Simulation summary

Q: What does PBEsol give for Sn substituting for Ga in Ga2Ag2Ca (space group I4/mmm) (1 in 18)?
A: The DOS within ~0.4 eV of EF is 0.475 states/eV per atom.

Q: What does r2SCAN+D4 give for the alpha-magnesium sesquicarbide(100) surface (15.8 Å film)?
A: The ionization potential (IP) is 4.93 eV.

Task: estimate the LDA result for Ca substituting for K in TiAg2K2Se4 (space group C222) (1 in 8).
Answer: net magnetic moment of the simulation cell (spin only) 0.987 μ_B and highest spin magnetic moment among all atomic sites 0.330 μ_B

Q: What does r2SCAN give for Co6ZrGe6 (space group Immm)?
A: The DOS within ~0.4 eV of EF is 0.599 states/eV per atom.

Task: estimate the PBEsol result for a neutral Mg-on-In antisite in InNbMg2 (space group P4/mmm) (32-atom cell, from the pure elements).
Answer: E_form 0.79 eV

Q: What does HSE06 give for Ta2Nb2Ir5 (space group Immm)?
A: The mean atomic volume is 15.7 Å^3/atom.

Q: What does PBEsol+DMFT give for PdNiGa2V12 (space group Fm-3)?
A: The highest long-lived on-site d-electron moment in the paramagnetic (PM) phase is 0.401 μ_B, the largest instantaneous d-shell moment m_inst is 1.936 μ_B and the mass enhancement factor is 1.430.

Task: estimate the HISS result for the (101) surface of Ca2Pd3 (space group P4/mbm) (10.7 Å film) (remark: doubtful: it includes the strain energy of another functional's geometry).
Answer: surface formation energy 0.91 J m-2

Q: What does r2SCAN give for In substituting for Mn in MnCuTlSe2 (space group I-4m2) (1 in 5) (remark: not the ground state)?
A: The substitutional energy is 1.66 eV.

Task: estimate the PBEsol result for the AgGdSi(10-10) surface (space group P-62m) (12.1 Å film).
Answer: DOS within ~0.2 eV of EF 0.365 states/eV per atom, near-EF spin polarization 5.40 % and highest spin magnetic moment among all atomic sites 6.999 μ_B

Q: What does PBEsol give for a neutral Tl-on-Cs antisite in TlMgCsF4 (space group I4mm) (35-atom cell, from the pure elements)?
A: The E_form is 2.27 eV.

Q: What does HSE06 give for the Mo5Ta3(100) surface (space group I4mm) (9.0 Å film)?
A: The computed energy band gap is 0.00 eV.

Task: estimate the r2SCAN result for ordered AlP0.25As0.75 (space group P3m1).
Answer: computed minimum direct band gap 2.323 eV

Task: estimate the PET-MAD-S 1.6 (machine-learned potential) result for a neutral Pt-on-Zn antisite (9-fold site) in Pt2Zn3Sn2 (space group P63/mmc) (42-atom cell, from the pure elements).
Answer: E_form 0.41 eV

Q: What does HISS give for the Pt2LaSrP2(11-20) surface (space group P-3m1) (4.1 Å film)?
A: The work function Φ is 3.56 eV.

Q: What does r2SCAN+D3(BJ) give for the InAgTi(11-20) surface (space group P6_3/mmc) (4.6 Å film)?
A: The work function Φ is 4.37 eV.